Computed values

| Compound | Space group | Case | Theory | Remark | E_form [eV] |
|---|---|---|---|---|---|
| Tl2ZnSiTe4 | #121 | neutral vacancy on the Zn sublattice (VZn), 32-atom cell, from the pure elements | DFT (LDA) | - | 1.9 |
| Ti2GaGe3 | #38 | neutral vacancy on the Ga sublattice (VGa), 54-atom cell, from the pure elements | PET-OMat-S (machine-learned potential) | - | 0.9 |
| Rh2AsBi | #14 | neutral vacancy on the As sublattice (VAs), 32-atom cell, from the pure elements | DFT-HSE06 | doubtful: it includes the strain energy of another functional's geometry | 2.7 |
| Zr3Ti4As4 | Immm | neutral Ti-on-As antisite (9-fold site), 33-atom cell, from the pure elements | DFT-r2SCAN | - | 3.6 |
| ordered Mg0.25Cd0.75O | #65 | neutral vacancy on the Mg sublattice (VMg), 32-atom cell, from the pure elements | DFT (LDA) | doubtful: it includes the strain energy of another functional's geometry | 6.8 |
| ZnAl4O7 | #15 | neutral vacancy on the O sublattice (VO) (site 1 of 4), 48-atom cell, from the pure elements | r2SCAN+rVV10 | doubtful: it includes the strain energy of another functional's geometry | 6.9 |
| CsRbK2Cl4 | #10 | neutral vacancy on the Rb sublattice (VRb), 32-atom cell, from the pure elements | PET-OMat-S (machine-learned potential) | - | 3.1 |
| Ti3Ta2Nb2Ru7 | #6 | neutral vacancy on the Ru sublattice (VRu) (site 3 of 7), 28-atom cell, from the pure elements | DFT-PBEsol | - | 2.3 |